Calculated properties

r2SCAN meta-GGA run on VW4Si10(001) slab [Fmmm], film thickness 11.3 Å finished: electron work function = 4.27 eV
DFT (PBEsol) run on Sc3Rh2In3 [P-62m], (10-10) surface, 19.2 Å film finished: electron work function = 3.53 eV
HSE06 hybrid DFT run on Hf3Rh2PdAl3(10-10) slab [P-62m], film thickness 12.3 Å finished: electron work function = 4.04 eV
DFT-LDA run on Ti3Cu2Ga(110) slab [P4/mmm], film thickness 7.9 Å finished: electron work function = 4.10 eV
DFT (PBEsol) run on Mn4GeS8, (001) film, about 14 Å thick (on the ordered crystal's own axes), with Te for the outermost S (remark: doubtful) finished: electron work function = 3.88 eV
r2SCAN meta-GGA run on Ir5Co(10-10) slab [P-62m], film thickness 8.1 Å (remark: not the ground state; doubtful) finished: electron work function = 4.97 eV
DFT (PBEsol) run on LiBi [P4/mmm], (110) surface, 21.3 Å film finished: electron work function = 3.81 eV
mBEEF run on YNi2Zn4, film, in (100) orientation,, around 10 Å in thickness, indices relative to the ordered structure's axes, outermost Zn exchanged for Hg finished: electron work function = 4.51 eV
r2SCAN meta-GGA run on Y2IrNi [P21/m], (100) surface, 15.6 Å film finished: electron work function = 2.81 eV
HSE06 hybrid DFT run on Ta5Mo2(001) slab [C2/m], film thickness 21.5 Å finished: electron work function = 3.71 eV
HSE06 hybrid DFT run on RhAg8(001) slab [I4/mmm], film thickness 8.1 Å finished: electron work function = 4.28 eV
HISS+SOC run on LaAlSi2(11-20) slab [P-3m1], film thickness 4.2 Å finished: electron work function = 3.84 eV
MS1 run on Sc3Pd2(100) slab [P4/mbm], film thickness 7.3 Å finished: electron work function = 3.55 eV
r2SCAN meta-GGA run on kotulskite (PdTe) [P6_3/mmc], (10-10) face, film thickness 3.6 Å finished: electron work function = 4.84 eV
DFT-LDA run on UGeTe(100) slab [I4/mmm], film thickness 4.1 Å finished: electron work function = 4.71 eV
vdW-DF3-opt2 run on Sc2AgGa2(100) slab [P4/mbm], film thickness 6.7 Å finished: electron work function = 3.77 eV
r2SCAN+SOC run on ZrZn3 [P63/mmc], (0001) surface, 4.3 Å film finished: electron work function = 4.41 eV
DFT-LDA run on Ru2PtCuAl2(100) slab [Cmmm], film thickness 8.3 Å finished: electron work function = 5.16 eV
r2SCAN meta-GGA run on Ti4Al3, film, in (0001) orientation,, ca. 11 Å thick, outermost aluminum exchanged for silicon (remark: doubtful: the cells may be in different spin or electronic states, so their differences needn't come from the stated change) finished: electron work function = 4.18 eV
HSE06 hybrid DFT run on CuHfP2 [P4/nmm], (100) surface, 10.6 Å film finished: electron work function = 4.73 eV
v2-sregTM run on HfCu2(110) slab [I4/mmm], film thickness 9.2 Å finished: electron work function = 4.43 eV
DFT (PBEsol) run on Sr3Ca4Zn [P4/mmm], (110) surface, 5.5 Å film finished: electron work function = 2.64 eV
DFT (PBEsol) run on VPd3, film, in (111) orientation,, ≈11-Å-thick layer finished: electron work function = 5.02 eV
r2SCAN meta-GGA run on Hf4CN(100) slab [I4_1md], film thickness 7.5 Å finished: electron work function = 3.55 eV